Simulation summary

PBEsol on HSE06 geometries run on diamond cubic silicon in Fd-3m, nearest-neighbor Zn_Si–As_Si pair, charge 0, spin 1/2, about Cs symmetry, nucleus: Si with 4 Si at 2.36 to 2.37 Å, 2.36 Å from the atom with the most spin, mean of 2 alike (remark: the isotropic part lacks core polarization) finished: Fermi-contact hyperfine coupling a for silicon-29 = -7.22 MHz, axial spin-dipolar term b of the ²⁹Si A-tensor (A∥ = a_iso + 2b) = -4.10 MHz